Simulation summary

Hf2VFe5B2 in P4/mbm was studied in r2SCAN meta-GGA, where its states at the Fermi level equals 0.36 per eV per atom.